First-principles data

At the DFT-r2SCAN level, RhCoTiSi [#65] (+2% isotropic strain within the (001) plane) shows a density of electronic states g(E) within roughly 0.4 eV on either side of the Fermi level of 0.583 states/eV per atom, an elastic strain energy of 13.45 meV atom⁻¹ and an avg. in-plane stress (+ = tension) of 8.656 GPa.
At the DFT-PBEsol level, SrPtSbAs [Pm] shows a density of electronic states g(E) within roughly 0.4 eV on either side of the Fermi level of 0.353 states/eV per atom.